First-principles data

We ran r2SCAN+rVV10 on AgAuCs2 (space group #225) and found that its energy of formation is -0.09 eV per atom.

When Li2VF5 (space group C2/c) is calculated with r2SCAN+U, the volume is 10.4 Å³ per atom.